Computed values

TaSi6CGe6 (R3m) by MACE-MPA-0 (machine-learned potential) => E_f 0.2 eV atom⁻¹
PtCu2Al3 (P-3m1) by hybrid DFT (HSE06) => E_f -0.6 eV atom⁻¹